DFT results

Calculations on MgRu5Ga6 [Immm] with r2SCAN meta-GGA yield a ⟨q_Bader⟩(Mg) of 1.60 e, a ⟨q_Bader⟩(Ru) of -0.75 e and a ⟨q_Bader⟩(Ga) of 0.36 e. With r2SCAN+rVV10, we obtain for Nb3TeBr3Cl4 [P3m1, no. 156] an in-plane electron effective mass m*_ab of 5.9 m_0 and an effective mass of electrons along the crystallographic c axis of 1.4 m_0. Calculations on TiRhGa5 [P4/mmm, no. 123] with r2SCAN meta-GGA (remark: metallic, and in good metals electrons carry most of the heat) yield a bulk modulus divided by modulus of rigidity of 2.66, a longitudinal sound velocity of 4.91 km/s, a sound velocity v_T (shear mode) of 2.45 km/s, an average acoustic velocity of 2.75 km/s, a θ_D of 326 K and a κ_min of 0.86 W/mK. With r2SCAN+rVV10, we obtain for GeSbS [Pnna] an E_f of -0.18 eV atom⁻¹.